Computed values

tetragonal HfTiO4 (P-4m2, no. 115) by DFT-LDA => V/N 10.0 Å^3/atom
rhombohedral CoNi (R-3m, no. 166) by GGA-PBEsol => V/N 10.4 Å^3/atom